Simulation summary

strontium amide (P2₁/c) was studied in r2SCAN with spin–orbit coupling, where its energy separation of the spin-split valence bands equals 0.00 meV, its VB spin-splitting coefficient α equals 0.00 eV Å, its spin-splitting energy ΔE (CB) equals 0.00 meV and its SOC-induced spin-splitting parameter α (conduction band) equals 0.00 eV Å.

Within r2SCAN with spin–orbit coupling, Rb2CdThSe4 (P2/m) is found to have an energy separation of the spin-split valence bands of 0.00 meV, a VB spin-splitting coefficient α of 0.00 eV Å, a spin-splitting energy ΔE (CB) of 0.00 meV and a SOC-induced spin-splitting parameter α (conduction band) of 0.00 eV Å.

Within r2SCAN with spin–orbit coupling, AgYFr₂F₆ (Fm3̄m) is found to have an energy separation of the spin-split valence bands of 0.00 meV, a VB spin-splitting coefficient α of 0.00 eV Å, a spin-splitting energy ΔE (CB) of 0.00 meV and a SOC-induced spin-splitting parameter α (conduction band) of 0.00 eV Å.

Within r2SCAN with spin–orbit coupling, Cs₂P₂Se₆ (Immm) is found to have an energy separation of the spin-split valence bands of 0.00 meV, a VB spin-splitting coefficient α of 0.00 eV Å, a spin-splitting energy ΔE (CB) of 0.00 meV and a SOC-induced spin-splitting parameter α (conduction band) of 0.00 eV Å.

Within r2SCAN with spin–orbit coupling, Zn2I3Br (Pmm2) is found to have an energy separation of the spin-split valence bands of 0.00 meV, a VB spin-splitting coefficient α of 0.10 eV Å, a spin-splitting energy ΔE (CB) of 0.00 meV and a SOC-induced spin-splitting parameter α (conduction band) of 0.16 eV Å.

Within r2SCAN with spin–orbit coupling, Au₃K₄I (R3̄m) is found to have an energy separation of the spin-split valence bands of 0.00 meV, a VB spin-splitting coefficient α of 0.00 eV Å, a spin-splitting energy ΔE (CB) of 0.00 meV and a SOC-induced spin-splitting parameter α (conduction band) of 0.00 eV Å.

Within r2SCAN with spin–orbit coupling, V₂PtCaO₈ (P3̄m1) is found to have an energy separation of the spin-split valence bands of 0.00 meV, a VB spin-splitting coefficient α of 0.00 eV Å, a spin-splitting energy ΔE (CB) of 0.00 meV and a SOC-induced spin-splitting parameter α (conduction band) of 0.00 eV Å.

Cd₂Cs₃F₇ (I4/mmm) was studied in r2SCAN with spin–orbit coupling, where its energy separation of the spin-split valence bands equals 0.00 meV, its VB spin-splitting coefficient α equals 0.00 eV Å, its spin-splitting energy ΔE (CB) equals 0.00 meV and its SOC-induced spin-splitting parameter α (conduction band) equals 0.00 eV Å.

Within r2SCAN with spin–orbit coupling, C11H15NO (P-1) is found to have an energy separation of the spin-split valence bands of 0.00 meV, a VB spin-splitting coefficient α of 0.00 eV Å, a spin-splitting energy ΔE (CB) of 0.00 meV and a SOC-induced spin-splitting parameter α (conduction band) of 0.00 eV Å.

Within r2SCAN with spin–orbit coupling, CsTlPdBr4 (Pmmm) is found to have an energy separation of the spin-split valence bands of 0.00 meV, a VB spin-splitting coefficient α of 0.00 eV Å, a spin-splitting energy ΔE (CB) of 0.00 meV and a SOC-induced spin-splitting parameter α (conduction band) of 0.00 eV Å.

Within r2SCAN with spin–orbit coupling, RbK₃Se₂O₈ (P3̄m1) is found to have an energy separation of the spin-split valence bands of 0.00 meV, a VB spin-splitting coefficient α of 0.00 eV Å, a spin-splitting energy ΔE (CB) of 0.00 meV and a SOC-induced spin-splitting parameter α (conduction band) of 0.00 eV Å.

Within r2SCAN with spin–orbit coupling, Pt₂NiMgO₆ (Cmmm) is found to have an energy separation of the spin-split valence bands of 0.00 meV, a VB spin-splitting coefficient α of 0.00 eV Å, a spin-splitting energy ΔE (CB) of 0.00 meV and a SOC-induced spin-splitting parameter α (conduction band) of 0.00 eV Å.

ZnSr₂Te₃ (Pnma) was studied in r2SCAN with spin–orbit coupling, where its energy separation of the spin-split valence bands equals 0.00 meV, its VB spin-splitting coefficient α equals 0.00 eV Å, its spin-splitting energy ΔE (CB) equals 0.00 meV and its SOC-induced spin-splitting parameter α (conduction band) equals 0.00 eV Å.

Within r2SCAN with spin–orbit coupling, AlLiCs₂Cl₆ (P3̄m1) is found to have an energy separation of the spin-split valence bands of 0.00 meV, a VB spin-splitting coefficient α of 0.00 eV Å, a spin-splitting energy ΔE (CB) of 0.00 meV and a SOC-induced spin-splitting parameter α (conduction band) of 0.00 eV Å.

Within r2SCAN with spin–orbit coupling, melilite-type Be₂LiNa₂F₇ is found to have an energy separation of the spin-split valence bands of 0.00 meV and a spin-splitting energy ΔE (CB) of 0.00 meV.

ScMgCuS₃ (P2₁/m) was studied in r2SCAN with spin–orbit coupling, where its energy separation of the spin-split valence bands equals 0.00 meV, its VB spin-splitting coefficient α equals 0.00 eV Å, its spin-splitting energy ΔE (CB) equals 0.00 meV and its SOC-induced spin-splitting parameter α (conduction band) equals 0.00 eV Å.

Within r2SCAN with spin–orbit coupling, TiSe₂O₆ (P2₁/c) is found to have an energy separation of the spin-split valence bands of 0.00 meV, a VB spin-splitting coefficient α of 0.00 eV Å, a spin-splitting energy ΔE (CB) of 0.00 meV and a SOC-induced spin-splitting parameter α (conduction band) of 0.00 eV Å.

Within r2SCAN with spin–orbit coupling, MgNaRbP₂O₇ (Cmc2₁) is found to have an energy separation of the spin-split valence bands of 0.00 meV and a spin-splitting energy ΔE (CB) of 0.00 meV.

(NH4)2Zn(H2P2O7)2·2H2O (P-1) was studied in r2SCAN with spin–orbit coupling, where its energy separation of the spin-split valence bands equals 0.00 meV, its VB spin-splitting coefficient α equals 0.00 eV Å, its spin-splitting energy ΔE (CB) equals 0.00 meV and its SOC-induced spin-splitting parameter α (conduction band) equals 0.00 eV Å.

AlZnF₅ (C2/c) was studied in r2SCAN with spin–orbit coupling, where its energy separation of the spin-split valence bands equals 0.00 meV, its VB spin-splitting coefficient α equals 0.00 eV Å, its spin-splitting energy ΔE (CB) equals 0.00 meV and its SOC-induced spin-splitting parameter α (conduction band) equals 0.00 eV Å.

Within r2SCAN with spin–orbit coupling, Ta₇Li₃O₁₉ (P6₃/m) is found to have an energy separation of the spin-split valence bands of 0.00 meV, a VB spin-splitting coefficient α of 0.00 eV Å, a spin-splitting energy ΔE (CB) of 0.00 meV and a SOC-induced spin-splitting parameter α (conduction band) of 0.00 eV Å.

AuAgCs₄Sb₂ (C2/m) was studied in r2SCAN with spin–orbit coupling, where its energy separation of the spin-split valence bands equals 0.00 meV, its VB spin-splitting coefficient α equals 0.00 eV Å, its spin-splitting energy ΔE (CB) equals 0.00 meV and its SOC-induced spin-splitting parameter α (conduction band) equals 0.00 eV Å.

Within r2SCAN with spin–orbit coupling, C₅H₈N₆OS₂ (P1̄) is found to have an energy separation of the spin-split valence bands of 0.00 meV, a VB spin-splitting coefficient α of 0.00 eV Å, a spin-splitting energy ΔE (CB) of 0.00 meV and a SOC-induced spin-splitting parameter α (conduction band) of 0.00 eV Å.

ZrSrSi₂O₇ (P2₁/c) was studied in r2SCAN with spin–orbit coupling, where its energy separation of the spin-split valence bands equals 0.00 meV, its VB spin-splitting coefficient α equals 0.00 eV Å, its spin-splitting energy ΔE (CB) equals 0.00 meV and its SOC-induced spin-splitting parameter α (conduction band) equals 0.00 eV Å.

Within r2SCAN with spin–orbit coupling, C₁₀H₉N₃O₃ (P1̄) is found to have an energy separation of the spin-split valence bands of 0.00 meV, a VB spin-splitting coefficient α of 0.00 eV Å, a spin-splitting energy ΔE (CB) of 0.00 meV and a SOC-induced spin-splitting parameter α (conduction band) of 0.00 eV Å.

Within r2SCAN with spin–orbit coupling, C₆H₇NS (Pc) is found to have an energy separation of the spin-split valence bands of 0.00 meV and a spin-splitting energy ΔE (CB) of 0.00 meV.

Within r2SCAN with spin–orbit coupling, NbLi₃S₄ (I4̄3m) is found to have an energy separation of the spin-split valence bands of 3 meV and a spin-splitting energy ΔE (CB) of 0.00 meV.

Within r2SCAN with spin–orbit coupling, Ca₂S₂O₇ (P1̄) is found to have an energy separation of the spin-split valence bands of 0.00 meV, a VB spin-splitting coefficient α of 0.00 eV Å, a spin-splitting energy ΔE (CB) of 0.00 meV and a SOC-induced spin-splitting parameter α (conduction band) of 0.00 eV Å.

Within r2SCAN with spin–orbit coupling, silver permanganate (P2₁/c) is found to have an energy separation of the spin-split valence bands of 0.00 meV, a VB spin-splitting coefficient α of 0.00 eV Å, a spin-splitting energy ΔE (CB) of 0.00 meV and a SOC-induced spin-splitting parameter α (conduction band) of 0.00 eV Å.

Within r2SCAN with spin–orbit coupling, BiLuTe₃ (R3m) is found to have an energy separation of the spin-split valence bands of 160 meV, a spin-splitting energy ΔE (CB) of 360 meV and a SOC-induced spin-splitting parameter α (conduction band) of 3.5 eV Å.

Within r2SCAN with spin–orbit coupling, GaNaSiO₄ (P6₃) is found to have an energy separation of the spin-split valence bands of 0.00 meV and a spin-splitting energy ΔE (CB) of 0.00 meV.

TlFrCl₂ (R3̄m) was studied in r2SCAN with spin–orbit coupling, where its energy separation of the spin-split valence bands equals 0.00 meV, its VB spin-splitting coefficient α equals 0.00 eV Å, its spin-splitting energy ΔE (CB) equals 0.00 meV and its SOC-induced spin-splitting parameter α (conduction band) equals 0.00 eV Å.